At the GGA-PBEsol level, monoclinic TiPdSi2(010) surface (P2_1/m) (5.3-Å-thick slab) shows a surface energy of 1.60 J/m2.
According to SevenNet-l3i5 (machine-learned potential), a substitutional N impurity at the O site (site 1 of 3) in orthorhombic KLaTa2O6 (Cmmm) (substituted fraction x = 1/18) has a substitution energy of 2.25 eV.
According to GGA-PBE, a neutral Sn monovacancy in rhombohedral Rb2Sn2O3 (R-3m) (supercell size: 28 atoms) (remark: doubtful: the moment doesn't fit the electron count, so bands are partly filled on this k-mesh) has a calculated widest gap near the Fermi level of 1.883 eV and a calculated gap between filled and empty levels of 0.000 eV.
At the GGA-PBEsol level, monoclinic Hg2As3I (C2/c) (remark: doubtful) shows a hole mass (harmonic mean over directions) of 0.705 m_e.
According to GGA-PBEsol, a neutral Ni monovacancy in tetragonal RuNiAl2 (P4/mmm) (32-atom supercell at -3% equibiaxial strain parallel to (001), pure elements as reservoirs) has a formation energy of 1.35 eV.
At the GGA-PBEsol level, a neutral Lu monovacancy in trigonal YLu2F9 (P-3m1) (supercell size: 36 atoms) shows a mean outward shift of the defect site's first shell of neighbours of 0.084 Å and a largest shift of a host atom of 1.594 Å.
At the DFT-LDA level, a neutral Ge monovacancy in tetragonal Ge2CO2 (I-4m2) (supercell size: 25 atoms) shows a net spin moment of the cell of 2 μB and a largest spin moment on one atom of 0.521 μB.
According to GGA-PBEsol, the neutral Cu self-interstitial in trigonal Pt2CuAl6 (P-3m1) (36-atom simulation cell, with respect to the elemental phases) has a formation energy of -0.36 eV.
At the vdW-DF-C09 level, a neutral F monovacancy in trigonal lithium hexafluoroferrate (P-31m) (supercell size: 30 atoms) shows a calculated widest gap near the Fermi level of 1.382 eV and a calculated gap between filled and empty levels of 0.000 eV.
At the GGA-PBE level, trigonal InGa2AsSb2(11-20) surface (P3m1) (4.4-Å-thick slab) shows a mean distance to the nearest neighbour of 2.585 Å, a distance between the film's outermost nuclei of 3.173 Å and a shortest distance between two atoms of 2.446 Å.
According to MACE-MPA-0 (machine-learned potential), rhombohedral CdZnS2(11-20) surface (R3m) (3.9-Å-thick slab) has a surface energy of 0.25 J/m2.
According to GGA-PBEsol, tetragonal silver aluminum telluride (I-42d) has a formation energy of -0.30 eV/atom.
At the GGA-PBEsol level, monoclinic AgCu6(001) surface (C2/m) (11.5-Å-thick slab) shows a surface energy of 1.98 J/m2.
According to GGA-PBEsol, triclinic HfZrW2N4O4 (P1) has a volume of 10.8 Å³/atom.
According to SCAN, BaSrC4N4S4 (C2) has a hole mass (harmonic mean over directions) of 1.969 m_e.
According to GGA-PBE, a neutral Al-on-As antisite in In2AlP2As (P3m1) (24-atom cell) has a mean outward shift of the defect site's first shell of neighbours of 0.030 Å and a largest shift of a host atom of 0.098 Å.